{"compound": "rhombohedral CaAu4As2", "space_group": "R-3m, No. 166", "method": "SOGGA", "density of states within about 0.2 eV of the Fermi level [states/eV per atom]": 0.181}
{"compound": "tetragonal CsRbHgTe", "space_group": "P4/nmm, No. 129", "method": "HSE06 hybrid DFT", "energy relative to the F-43m order [meV/atom]": -8.508}
{"compound": "tetragonal Ir8Cu", "space_group": "I4/mmm, No. 139", "method": "PET-OMat-S (machine-learned potential)", "volume [Å³ per atom]": 14.3}
{"compound": "monoclinic Hf4Co3Au", "space_group": "Pm, No. 6", "method": "HISS", "remark": "doubtful: it relaxed to a cell whose proportions differ from the given one's by over 8%", "volume [Å³ per atom]": 16.6}